Computed values

Q: What does PBEsol+DMFT give for Cs₂FeNiC₆N₆ (Fm-3m)?
A: The long-time d-shell moment in the paramagnet (maximum over sites) is 1.778 Bohr magnetons and the largest instantaneous d-shell magnetic moment is 1.854 Bohr magnetons.

Task: estimate the GGA-PBEsol result for LaPtGa2 (Cmcm).
Answer: Debye temperature from elastic constants 229.2 K

Q: What does TM give for the (110) face of PtAu₃ (P4/mmm) (4.1 Å film)?
A: The theoretical band-gap energy is 0.00 eV.

Task: estimate the PBEsol+U result for Gd_Ti in LT-TiPtGe (1 in 8) (remark: doubtful).
Answer: total spin moment per cell 7.634 Bohr magnetons and max. atomic spin moment ms 6.926 Bohr magnetons

Q: What does HSE06 give for V_Zn (q = 0) in SrZn (Pnma) (32-atom cell)?
A: The DOS near EF (about ±0.4 eV) is 0.732 states/eV per atom.

Q: What does r²SCAN+D3(BJ) give for S_F in elpasolite Rb₂NaTiF₆ (1 in 24)?
A: The spin polarisation near the Fermi level is 42.28 %, the total spin moment per cell is 2.881 Bohr magnetons and the max. atomic spin moment ms is 0.757 Bohr magnetons.

Task: estimate the SevenNet-l3i5 (machine-learned potential) result for Sr5PbTe6 (P-31m).
Answer: bulk modulus B0 30 GPa

Task: estimate the revTPSS result for the (11-20) face of AgF₂H (R-3m) (5.5 Å film).
Answer: E_vac − E_VBM 5.72 eV